Calculated properties

| formula | space group | method | result |
|---|---|---|---|
| HfO2: the (−111) surface of monoclinic HfO2 with 2 F and 1 H added, structure 578a79 | - | Our DFT code (PBEsol) | total energy change from the initial state -1.76 eV |
| Tl₂CdCl₄ | P2₁ | r2SCAN+rVV10 | magnetic moment per atom 0.0 μB/atom |
| In in Si(001) at −4% strain under Cl at Δμ = −0.12 eV | - | r2SCAN | specific surface energy 0.513 J m-2; clearing chemical potential -0.921 eV; chemical-potential margin to the nearest phase boundary 0.80 eV; ΔE_seg -0.880 eV |
| Na₈BaO₅ | P3̄m1 | r2SCAN | magnetic moment per atom 0.0 μB/atom |
| Ac₃SbSe₃ | Pnma | r2SCAN+rVV10 | D_calc 7.13 g/cm3; decomposition energy (negative if stable) 122 meV per atom; cohesive energy per atom 5.21 eV per atom |
| zinc-doped GaSb with a dopant concentration of 10^19 cm⁻³, grown at 650 °C and anion share 0.3 | - | VASP (PBEsol) | log10 p (cm^-3) 19.63; acceptor ionization energy 0.0105 eV; log₁₀ of the charge carried by compensating defects in e per cm³ 14.98; log10 concentration at the solubility limit (at./cm³) 20.60; dopant chemical potential relative to saturation -0.644 eV |
| Sc₃Zr(101) surface | I4/mmm | PBE | surface energy per unit area 1.4 J m-2 |
| YO(NO₃) | Pcca | r2SCAN+rVV10 | D_calc 4.06 g/cm3; decomposition energy (negative if stable) -24 meV per atom; cohesive energy per atom 5.32 eV per atom |